{"compound": "loss of H⁺ from the neutral complex [SnCl₃(OH)(H₂O)₂] to give [SnCl₃(OH)₂(H₂O)]⁻ in water", "method": "ωB97M-V/SMD//B3LYP-D4 with 12 explicit outer waters plus a DLPNO-CCSD(T) correction found without them", "remark": "the same calculation in ωB97M-V/SMD missed its lab check; the method's mean absolute error on like measurements is 1.9 log units", "pK_a at 25 °C": 5.4}
{"compound": "exchange reaction Al(CH₃)₃(g) + AlI₃(g) → Al(CH₃)₂I(g) + Al(CH₃)I₂(g)", "method": "ωB97X-D3(BJ)", "r(Al–C) of the reacting bond in the first reactant [angstrom]": 1.96, "BO_Mayer(Al–C) of the reacting bond in reactant 1": 1.05, "atomic charge of Al in the first reactant from Hirshfeld population analysis [e]": 0.59, "length of the aluminum–iodine bond that reacts in the second reactant [angstrom]": 2.43, "Al–I Mayer bond order in the second reactant (reacting bond)": 1.29, "aluminum partial charge in reactant 2 (Hirshfeld scheme) [e]": 0.35}
{"compound": "gaseous NiCl(NH2)", "system": "name: amidochloronickel", "method": "B2GP-PLYP-D3(BJ)//ωB97X-D3(BJ)", "remark": "not checked against measurements", "vertical IP [eV]": 9.75, "electron affinity at the fixed neutral geometry [eV]": 2.53, "EA_ad [eV]": 2.57, "vertical detachment energy (VDE) of the anion [eV]": 2.62}
{"compound": "clean Mo(110)", "system": "reaction iPrOH → C3H7O* + H* (by C-H scission; iPrOH = isopropanol), surface cell area 1.12 nm², p = 10 Pa", "method": "transition-state theory on r2SCAN+rVV10", "remark": "this method missed its lab check on sticking probabilities; with estimated vibrations", "log10 A (s⁻¹), reaction from the adsorbed state, 250 °C": 13.0, "log10 of the rate constant from the adsorbed state in s⁻¹ at 250 °C": 7.8}
{"compound": "O-precovered Ru(0001) (0.25 ML, hcp sites, 2×2)", "system": "C atom (in C4F5; bonded to 2 F and C, and to Ru of the surface) of reacted hexafluorobutadiene (split into F (on Ru) and C4F5 (on O and Ru)), coverage 0.99 × 10¹⁴ cm⁻²", "method": "r2SCAN+rVV10", "remark": "other products may be lower", "d_min(C–F) [angstrom]": 1.36, "maximum C–F bond length [angstrom]": 1.45, "C–C bond length [angstrom]": 1.50, "C–Ru bond length to the surface [angstrom]": 2.08, "Δz above the uppermost heavy atom of the adsorbate-free surface [angstrom]": 0.8}
{"compound": "amorphous Cu50Si50", "system": "melt-quenched", "method": "r2SCAN on PBEsol geometries", "remark": "a learned potential made the glass", "density of states at the Fermi level [states/(eV atom)]": 0.26}
{"compound": "sinoite (disilicon dinitride oxide)", "system": "V_{Si}–F_{O} pair, charge -2, spin 1/2, about C1 symmetry, nucleus: N with 2 Si at 1.62 Å, 3.11 Å from the atom with the most spin", "method": "r2SCAN on HSE06 geometries", "remark": "in a test radical the isotropic part was over 25% off the all-electron value", "isotropic part of the nitrogen-14 hyperfine tensor [MHz]": 10.3, "¹⁴N anisotropic hyperfine constant b (A∥ = a + 2b) [MHz]": 2.09}
{"compound": "one Hf atom filling a single Nb vacancy 4.1 Å beneath the Si-terminated (101̄2) facet of NbSi₂", "method": "rev-vdW-DF2", "Δz of Hf from the topmost clean-surface atoms (positive outward) [angstrom]": -4.12, "deviation of the hafnium atom from the regular lattice position [angstrom]": 0.03, "minimum Hf–Si interatomic distance [angstrom]": 2.65, "minimum Hf–Nb interatomic distance [angstrom]": 3.19, "net charge on hafnium (Bader partitioning) [e]": 1.20, "maximum host-atom displacement [angstrom]": 0.05}
{"compound": "tetragonal P42/nmc HfO₂ co-doped with Y on 12.5% of cation sites and F on 6.25% of anion sites", "system": "fully relaxed, single Hf₂₈Y₄O₆₀F₄ SQS", "method": "DFT-r2SCAN", "remark": "not checked against measurements; the tetragonal cell is distorted, and is tetragonal only on average", "short lattice constant of the pseudocubic cell [angstrom]": 5.104, "intermediate pseudocubic lattice parameter [angstrom]": 5.121, "longest pseudocubic lattice constant [angstrom]": 5.254}
{"compound": "bare NiAl(110)", "system": "Cl atom (bonded to Al and 2 Ni of the surface) of reacted PCl3 (split into P (on Al and Ni) and 3 × Cl (on Al and Ni)), coverage 1.08 per nm²", "method": "PBEsol ΔSCF on r2SCAN+rVV10 geometries", "remark": "its lab check passed, but had no case like this; other products may be lower", "binding energy of the Cl 2p3/2 photoemission line (zero at the Fermi level, calibrated using one measured line) [eV]": 199.02}
{"compound": "cubic cobalt monosilicide", "space_group": "P2₁3, cubic", "system": "point defect Mn_{Si}", "method": "RPBE", "m_loc(Mn defect), sign relative to the total moment of the cell [μ_B]": 3.23}
{"compound": "reaction Al(CH3CH(CH2)CH3)(Cp)* → Al(CH3CH(CH2)CH3)* + (Cp)* on Al-terminated θ-CuAl2(001)", "method": "r2SCAN+rVV10//rev-vdW-DF2", "remark": "this method puts whole depositions too far uphill; a bond is so stretched that an adsorbate may be little more than its pieces", "reaction energy with each species adsorbed separately [eV]": -0.20}
{"compound": "an isolated pair of neutral Ti and Sn atoms", "system": "lowest electronic state found, relative to the separate atoms", "method": "scalar-relativistic MP2", "remark": "not checked against measurements", "potential energy of interaction with the atoms 0.25 Å apart [eV]": 11232.0, "potential energy of interaction with the atoms 0.3 Å apart [eV]": 7275.9, "potential energy of interaction with the atoms 0.35 Å apart [eV]": 4901.9, "potential energy of interaction with the atoms 0.4 Å apart [eV]": 3435.7, "potential energy of interaction with the atoms 0.45 Å apart [eV]": 2489.0, "potential energy of interaction with the atoms 0.5 Å apart [eV]": 1855.0}
{"compound": "reaction Ni(acac)2(g) + SiH3CH3(g) → NiSi(s) + 1/2 CH2CCHCCH(g) + 3/2 CH3CCH(g) + 4 CO(g) + 6 H2(g)", "system": "acac: acetylacetonate", "method": "ωB97M-V with measured sublimation enthalpies and rev-vdW-DF2's formation energy of the solid", "remark": "this method missed its lab check", "enthalpy change of the reaction at 298 K [eV]": 7.84}
{"compound": "monoclinic HfO₂(1̄11) hydroxylated to 2.3 bridged and 2.3 terminal OH groups/nm²", "system": "surface O atom (bonded to 3 Hf, and to Al of the adsorbate; 1.3 Å below the adsorbate-free surface's top heavy atom) beside intact adsorbed AlMe3, coverage 0.76 × 10¹⁴ cm⁻²", "method": "r2SCAN ΔSCF on r2SCAN+rVV10 geometries", "remark": "its lab check passed, but had no case like this", "O 1s BE (vs. E_vac of the adsorbate-free surface, one-point calibration to experiment) [eV]": 535.25, "ΔEB(O 1s) relative to the substrate line [eV]": 0.05, "O 1s XPS shift due to initial-state effects, measured from the substrate's own peak [eV]": -0.18, "core-hole screening contribution to the O 1s BE shift relative to the substrate signal [eV]": 0.23}
{"compound": "dissociation of adsorbed CHNH into adsorbed HCN and an adsorbed H atom on Ni-terminated δ-Ni₂Si(100) (axes b < a < c)", "method": "RPBE//rev-vdW-DF2", "Ea from the adsorbed reactant [eV]": 1.44}
{"compound": "bare W(110)", "system": "ordered monolayer of the amine C6H7N (R-NH2 → RNH2*, R = phenyl), 4.72 molecules per nm², 2 per cell", "method": "rev-vdW-DF2", "remark": "not checked against measurements", "grafting energy per molecule from the vapour onto the ungrafted surface (favourable when negative) [eV]": -1.07, "area-normalised energy of reaction between the uncoated substrate and the vapour (negative when exothermic) [eV/nm²]": -5.1, "work function of the surface without the monolayer [eV]": 5.09}
{"compound": "reaction Zn(Me-amd)* → Zn* + Me-amd* on Ni(111)", "system": "Me-amd: N,N'-dimethylacetamidinate", "method": "r2SCAN+rVV10//rev-vdW-DF2", "remark": "the same calculation in rev-vdW-DF2 missed its lab check", "Ea from the adsorbed reactant [eV]": 0.13}
{"compound": "gaseous SiF2(OiPr)", "system": "name: difluoro(isopropoxo)silicon", "method": "binary-encounter-Bethe (BEB) theory on Hartree-Fock orbitals with an ωB97M-V threshold", "remark": "not checked against measurements", "total electron ionization (EI) cross-section maximum [Å²]": 12.8, "electron impact energy at maximum σ_ion [eV]": 90}
{"compound": "adsorbate-free rutile-type TiO₂(110)", "system": "etch step *TiBr + HBr(g) → *TiBr-Br + H (on 1 O) (HBr splitting its H-Br bond; once the site has reacted with 1 HBr), 1.15 nm² surface cell", "method": "ωB97M-V//r2SCAN+rVV10", "remark": "not checked against measurements; sensitive to the slab's thickness", "adsorption energy E_ads prior to reaction, with negative values for exothermic adsorption [eV]": -0.36}
{"compound": "the gas-phase dissociative ionization e⁻ + RhMeCl → RhCl⁺ + CH3 + 2 e⁻", "method": "B2GP-PLYP-D3(BJ)//ωB97X-D3(BJ)", "remark": "not checked against measurements", "thermochemical threshold at 0 K [eV]": 11.19}
{"compound": "aqueous cleavage of the Si-O bond of Si(OH)2(O⁻)-OSiH3 (a cluster model of SiO2 in an alkali) by F⁻", "system": "associative pathway, 3 additional explicit waters, etchant concentration 1 mol/L", "method": "ωB97M-V/SMD//B3LYP-D4", "remark": "this method missed its lab check; continuum solvation is poor at so high a charge", "electronic energy of the entrance-channel complex relative to the separated-reactant asymptote [kJ mol⁻¹]": -65.6, "electronic energy of the first transition state (Si-F bond formation) relative to the separated reactants [kJ mol⁻¹]": -11.5, "adduct-intermediate electronic energy measured from the reactants at infinite separation [kJ mol⁻¹]": -17.9, "electronic energy of TS2 (Si-O bond cleavage) relative to the separated reactants [kJ mol⁻¹]": -2.6, "ΔEel(separated reactants → product complex) [kJ mol⁻¹]": -51.1}
{"compound": "the reaction CH2CH* + O* → CH2C* + OH* on Cu(111)", "method": "r2SCAN+rVV10//rev-vdW-DF2", "remark": "the same calculation in rev-vdW-DF2 missed its lab check", "Ea relative to separately adsorbed reactants [eV]": 1.02}
{"compound": "Ge(100)-(2×1) with coadsorbed OH and H (one pair per dimer, all OH along one edge of the dimer row)", "system": "band of the bend of GeH bonded to three Ge (the lower in wavenumber of 2 such; one mode per cell) at the reacting site after the step O-H* + Hf(NMe2)4 → O-Hf(NMe2)3* + HNMe2, cell area 1.3 nm²", "method": "rev-vdW-DF2", "remark": "the product may have lower forms", "harmonic frequency [cm-1]": 494}